Computed values

compound	space group	functional	remark	result
Co₂Tc₄Ti₅	Cmcm	r²SCAN	-	modulus of elasticity in shear 100 GPa; Young's modulus (Y) 258 GPa
SC16 GaAs	Pa-3	r²SCAN	-	net magnetic moment μ 0.0 Bohr magnetons per atom
NbMg₆Sb₂N₉	C2/m	r2SCAN+rVV10	-	net magnetic moment μ 0.0 Bohr magnetons per atom
Sn₃Co₂Te₃	P2₁/c	r2SCAN+rVV10	-	volume 24 Å³ per atom
PbSrS₂	I4₁/amd	r2SCAN+rVV10	-	modulus of elasticity in shear 32 GPa; Young's modulus (Y) 80 GPa
distorted inverse spinel lithium copper vanadate	-	r2SCAN+U	-	modulus of elasticity in shear 52 GPa; Young's modulus (Y) 134 GPa
Ni₂Y₅IF	I4/mcm	r²SCAN	-	E_form -1.0 eV/atom
Al₃Pm₈N₆	P2₁/m	r²SCAN	4f moments left out	net magnetic moment μ 0.0 Bohr magnetons per atom